Simulation summary

| Formula | Symmetry | System | Method | Relative enthalpy ΔH vs. the I-43d polymorph [meV/atom] |
|---|---|---|---|---|
| silicon nitride | P6$_3$/m | at a pressure of 20 GPa, P63 starting geometry | PET-MAD-S 1.6 (machine-learned potential) | 3.69 |